N2O adsorbed on Ir(111); optB88-vdW//rev-vdW-DF2 (remark: the same calculation in rev-vdW-DF2 missed its lab check); binding energy to the surface (negative if bound): -0.59 eV; formation energy (gas-phase references: NH3, H2O, H2): 3.71 eV
zinc-blende GaAs in F-43m, Ag on Ga's site, charge -2, no free-carrier scattering, 1e20 defects/cm³; PBEsol (partly with r2SCAN force constants) + T-matrix and Boltzmann transport (remark: the same calculation in r2SCAN missed its lab check on dopants that give free carriers; the defect's scattering is probably a little low); mean phonon scattering rate at 0.5 THz due solely to defect-induced IFC changes: 0.038 ns⁻¹; mean phonon scattering rate at 1 THz due solely to defect-induced IFC changes: 1.0 ns⁻¹; mean phonon scattering rate at 1.5 THz due solely to defect-induced IFC changes: 52 ns⁻¹; mean phonon scattering rate at 2 THz due solely to defect-induced IFC changes: 60 ns⁻¹; mean phonon scattering rate at 3 THz due solely to defect-induced IFC changes: 53 ns⁻¹; mean phonon scattering rate at 4 THz due solely to defect-induced IFC changes: 2.8 ns⁻¹
polar orthorhombic (Pca21) Hf0.5Zr0.5O2 with Pb on 6.25% of the cation sites and compensating vacancies on 3.12% of the O sites, stress-free, one quasi-random Hf15Zr15Pb2O62 cell, uniform polarization reversal with oxygen crossing the cation planes, through Pbcm; DFT-LDA (remark: the same calculation in r2SCAN+rVV10 missed its lab check; real films switch at far lower fields); forward-switching intrinsic Ec, from the steepest gradient of the energy–polarization path: 16.4 MV/cm; intrinsic coercive field for backward switching, from the steepest slope of the energy path: 16.2 MV/cm
O interstitial defect in amorphous Ga2O3, site optimized at q = 0 to a peroxide unit, with Ga neighbors 1.93 and 2.05 Å from one O and 1.85 and 2.02 Å from the other; HISS (remark: a learned potential made the glass; not checked against measurements, and a related check on crystals missed; a single hole may be bound too weakly; one site in one model); Ec − ε(0/-): 1.79 eV; Ec − ε(-/2-): 2.64 eV; ε(0/-) − Ev: 2.93 eV; ε(-/2-) − Ev: 2.08 eV
cyclo-CCCH2CHCHCCHCH adsorption structure on IrAl(110) with Al/Ir surface termination; r2SCAN+rVV10//rev-vdW-DF2 (remark: the same calculation in rev-vdW-DF2 missed its lab check); ΔEf [CH4(g)/H2(g) reference]: 10.08 eV
AlN(0001) slab in which three of every four top aluminum atoms carry NH2 and the fourth carries NH3, reaction N-H* + HfCp(OMe)3 → N-Hf(C5H5)(OMe)2* + MeOH (HfCp(OMe)3 = (cyclopentadienyl)trimethoxohafnium), simulation cell cross-section 1.00 nm²; HSE06-D3(BJ)//r2SCAN+rVV10 (remark: r2SCAN+rVV10 missed its lab check on barriers; a lower path may exist; the polar slab has an unscreened field); activation energy from the adsorbed state: 1.25 eV; energy of the transition state with respect to the separated reactants: 0.46 eV
amorphous Ga-Zn oxide (Ga:Zn = 1:2), O atom (bonded to 1 Ga and 2 Zn; 2.92 Å from the defect) at an O vacancy holding one H (charge -1; as H on metal; the missing O was bonded to 2 Ga and 1 Zn; nearest metals Ga at 1.6 Å, Ga at 1.7 Å, Zn at 2.1 Å, Zn at 2.6 Å and Zn at 3.5 Å); r2SCAN meta-GGA (remark: not checked against measurements; a learned potential made the glass; metals trap two of the electrons, and in HSE06 such forms are almost never as stable as charge +1; without the cell's charged background, about 0.2 eV higher per unit of positive charge; with the core hole its sign may differ); initial-state ΔBE(O 1s) vs. the O mean in the defect-free film: -0.33 eV; initial-state chemical shift of the O 1s XPS binding energy from the same atom's defect-free value: -0.07 eV
the reaction HN(CH3)2* → N(CH3)2* + H* on Ni/Si-terminated NiSi(111); optB88-vdW//rev-vdW-DF2 (remark: the same calculation in rev-vdW-DF2 missed its lab check); Ea from the adsorbed reactant: 0.80 eV; transition-state level on the energy profile, with the gas-phase reactant as zero: -0.75 eV
gaseous GeCl2(NC4H8), name: dichloro(pyrrolidino)germanium; ωB97M-V//ωB97X-D3(BJ) (remark: not checked against measurements); adiabatic ionization potential: 7.19 eV
bare Mo(110), surface Mo atom (bonded to 10 Mo, and to C and O of the adsorbate; 0.1 Å above the adsorbate-free surface's top heavy atom) beside intact adsorbed acetic acid, coverage 0.89 per nm²; RPBE ΔSCF on r2SCAN+rVV10 geometries; EB(Mo 3d5/2) (EF = 0, calibrated to one experimental line): 227.78 eV; Mo 3d5/2 core-level shift with respect to the substrate line: -0.12 eV
gas-phase reaction cyclo[C(CH3)(SiH3)CHCHCHCH] → MeCp + SiH3; CCSD(T)//PBE0-D3(BJ); reaction enthalpy ΔrH at T = 298 K: 279.0 kJ/mol
gas-phase reaction SiH2I2 → SiI2 + H2; transition-state theory on PBE0-D3(BJ) (remark: not checked against measurements); log10 of the high-pressure-limit rate constant in s⁻¹ at 200 °C: -14.2; log10 of the high-pressure-limit rate constant in s⁻¹ at 300 °C: -9.4; log10 of the high-pressure-limit rate constant in s⁻¹ at 400 °C: -5.9
clean GaN(0001)-2×2 with Ga adatoms, reaction AlCl3(g) → AlCl2* + Cl* (dissociative adsorption; AlCl2 goes to the Ga adatom and Cl to the Ga rest atom) at an adatom and the nearest rest atom (bare Ga and bare Ga), 1.05 nm² cell; r2SCAN+rVV10 (remark: not checked against measurements); adsorption energy before reaction (negative if bound): -2.45 eV
gas-phase dissociative electron attachment e⁻ + Ru(acac)2(CO)2 → Ru(acac)(CO)2⁻ + acac, acac: acetylacetonato; ωB97M-V//ωB97X-D3(BJ) (remark: not checked against measurements); thermochemical threshold at 0 K: 1.45 eV
cubic aluminum arsenide; PBEsol (partly with r2SCAN force constants) + 3- and 4-phonon and isotope scattering (remark: not checked against measurements); ⟨τph⁻¹⟩ (0.5 THz, 300 K): 1.4 ns⁻¹; ⟨τph⁻¹⟩ (1 THz, 300 K): 3.3 ns⁻¹; ⟨τph⁻¹⟩ (1.5 THz, 300 K): 5.0 ns⁻¹; ⟨τph⁻¹⟩ (2 THz, 300 K): 14 ns⁻¹; ⟨τph⁻¹⟩ (3 THz, 300 K): 36 ns⁻¹; ⟨τph⁻¹⟩ (4 THz, 300 K): 43 ns⁻¹
amorphous Al2O3 with 7.2 OH per nm², isopropoxodimethylaluminium adsorbed on a full inhibitor layer of acetic acid (bound by AcOH + OH* → C2H3O2* + H2O; 5.4 per nm²), 1.11 nm² cell; transition-state theory on rev-vdW-DF2//r2SCAN+rVV10 (remark: not checked against measurements; one patch of a glass that a learned potential made; the reference layer relaxed to a lower form; the slab has a lower form; with estimated vibrations); activation energy of non-dissociative desorption at 250 °C (Arrhenius): 1.20 eV; base-10 logarithm of the rate constant for desorption of the intact molecule in s⁻¹ at 150 °C: 8.5; base-10 logarithm of the rate constant for desorption of the intact molecule in s⁻¹ at 250 °C: 11.2; base-10 logarithm of the rate constant for desorption of the intact molecule in s⁻¹ at 350 °C: 13.1
bare Cu(111) slab, reaction [C6H4N3]* + Ru(tmm)(CO)3 → [C6H4N3]Ru(tmm)(CO)2* + CO (Ru(tmm)(CO)3 = tricarbonyl(trimethylenemethane)ruthenium) at a full inhibitor layer of benzotriazole (bound by benzotriazole → C6H4N3* + ½ H2; 4.7 per nm²), less one molecule per cell,, simulation cell cross-section 1.48 nm²; rev-vdW-DF2//r2SCAN+rVV10 (remark: not checked against measurements); energy of the transition state with respect to the separated reactants: 1.95 eV; activation energy from the adsorbed state: 2.42 eV; ΔEr for forming the adsorbed products from the non-interacting reactants: 0.88 eV; reaction energy to the fully separated products, referenced to the separated reactants: 1.57 eV
gaseous AsMe, name: methylarsenic; ωB97X-D3(BJ); charge on the As atom from Hirshfeld population analysis (HPA): 0.05 e; Hirshfeld charge on the CH₃ ligand: -0.05 e; unpaired spin population on arsenic from Hirshfeld analysis: 1.84; Hirshfeld-partitioned spin population of the methyl fragment: 0.16
Sn-for-Ti substitution in amorphous TiSi, average over sites; r2SCAN meta-GGA (remark: not checked against measurements; a learned potential made the glass; some hops differ from the host atom's; sites were chosen for an easy hop of the host's atom); E_bind to an adjacent Ti vacancy (> 0 for attraction): 0.04 eV
forward reaction of the aqueous equilibrium H2O + [Ga(OH)3(NH2)]⁻ ⇌ NH3 + [Ga(OH)4]⁻, 1 M undissociated species in pure water, implicit solvent only; PBE0-D3(BJ)/SMD//B3LYP-D4 (remark: checked against only a few measurements); ΔG of reaction (25 °C): -48.8 kJ/mol
OH-terminated amorphous TiO2 (4.1 OH nm⁻²), reaction [C2H3O2]* + MoCl5 → Cl* + [C2H3O2]MoCl4* at a full inhibitor layer of acetic acid (bound by AcOH + OH* → C2H3O2* + H2O; 4.1 per nm²), less one molecule per cell,, lateral cell area 1.46 nm², under 10 Pa of gas; transition-state theory on HSE06-D3(BJ)//r2SCAN+rVV10 (remark: not checked against measurements; an unconfirmed saddle; one patch of a glass that a learned potential made; other bonds change too; the product can fall back, so it assumes a further step that takes 1 s; with estimated vibrations); log10 of the net rate per site in s⁻¹ at 250 °C, for this reaction in the absence of competing ones: -7.9; log10 of the net rate per site in s⁻¹ at 400 °C, for this reaction in the absence of competing ones: -9.3; log10 of the net rate per site in s⁻¹ at 550 °C, for this reaction in the absence of competing ones: -10.1
single H trapped at an O vacancy in amorphous In–Zn–O with an In:Zn cation ratio of 5:1, charge: +1, H–In bonds: 1.95 Å, 1.98 Å, 2.18 Å, H to nearest O: 2.74 Å; r2SCAN meta-GGA (remark: a learned potential made the glass; this method's wavenumbers just missed their lab check); highest harmonic wavenumber of H: 1342 1/cm; QB(H): -0.48 e
Ne + Pb system (two neutral atoms in free space), most stable electronic state found, E = 0 for the dissociated atoms; scalar-relativistic CCSD(T) (remark: not checked against measurements); V(r = 0.8 Å): 261.8 eV
the reaction SiCl2* → SiCl* + Cl* on Co/Si-terminated CoSi(100) precovered with 10.2 O per nm², 1.17 nm² cell; r2SCAN+rVV10//rev-vdW-DF2 (remark: the same calculation in rev-vdW-DF2 missed its lab check on clean surfaces' barriers; the layer has a lower arrangement that the search missed; the saddle has no imaginary mode on a rigid slab; the surface itself rearranges; the energy of spin polarization is rev-vdW-DF2's; the layer rearranges into a lower form than its reference; may include a further rebuilding of the surface; the slab's lower magnetic state isn't used); transition-state level on the energy profile, with the gas-phase reactant as zero: -2.74 eV
Mo(NH2)F* → Mo(NH)F* + H* on the Mo/N-terminated β-Mo2N(001) surface; optB88-vdW//rev-vdW-DF2 (remark: the same calculation in rev-vdW-DF2 missed its lab check; the program warned about an electronic state); Ea from the adsorbed reactant: 1.17 eV
initially bare amorphous InGaZnO4, after adsorbing 6.0 HCl per nm², 1.16 nm² cell; r2SCAN+rVV10 (remark: a rebuilt layer, which a real surface needn't reach; from a provisional projection; one patch of a glass that a learned potential made); initial-state average ICOHP of the back bonds to O left unbroken, for surface Zn that gains 2 added Cl neighbors: -1.28 eV; final-state average ICOHP of the unbroken back bonds to O of surface Zn atoms having 2 added Cl neighbours: -1.88 eV
diamond cubic silicon, Ga-B pair (Ga_Si–B_Si), charge -1, spin 1/2, about C3v symmetry, nucleus: Si with 4 Si at 2.36 to 2.37 Å, 6.08 Å from the atom with the most spin, mean of 3 alike; DD-PBE0 on HSE06 geometries (remark: probably depends on the cell's size; the isotropic part lacks core polarization); ²⁹Si isotropic hf coupling (Axx + Ayy + Azz)/3: -4.13 MHz; axial component b of the ²⁹Si hyperfine tensor (A∥ = a + 2b): -3.10 MHz
W_Se in free-standing monolayer 2H-WSe2; r2SCAN+rVV10 + SOC (remark: such values missed their lab check); ε(2+/+) − Ev: -0.76 eV; Ec − ε(2+/+): 2.17 eV; absolute (+2/+1) transition level (vacuum level = 0): -5.85 eV; ε(+/0) − Ev: 0.32 eV; Ec − ε(+/0): 1.09 eV; absolute (+1/0) transition level (vacuum level = 0): -4.77 eV
gaseous SiS, name: silicon monosulfide; r2SCAN-D4//ωB97X-D3(BJ) (remark: not checked against measurements); vertical electron affinity: 0.52 eV; EA_ad: 0.69 eV; vertical detachment energy of the anion: 0.75 eV
alpha-quartz silica, N-C pair (N_O–C_Si), charge 0, spin 1/2, about C1 symmetry, nucleus: O with 1 C at 1.39 Å and 1 Si at 1.64 Å, 2.29 Å from the atom with the most spin; DD-PBE0 on HSE06 geometries; isotropic hyperfine interaction with the oxygen-17 nucleus: -4.40 MHz; anisotropic ¹⁷O hyperfine coupling constant b (A∥ = a + 2b): -5.73 MHz; eQV_zz/h at the ¹⁷O nucleus: -10.5 MHz; net spin within the atom's Voronoi cell: 0.027 electrons
Cp adsorbed on Si-terminated NiSi2(111); r2SCAN+rVV10//rev-vdW-DF2 (remark: the same calculation in rev-vdW-DF2 missed its lab check); ΔEf [CH4(g)/H2(g) reference]: 5.86 eV
an O vacancy holding one H in amorphous In-Ga-Zn oxide (In:Ga:Zn = 1:2:1), charge +1, with H bonded to Ga at 1.61 Å, In at 1.92 Å, and 2.56 Å from the nearest O; r2SCAN meta-GGA (remark: a learned potential made the glass; this method's wavenumbers just missed their lab check); highest harmonic wavenumber of H: 1853 1/cm; QB(H): -0.48 e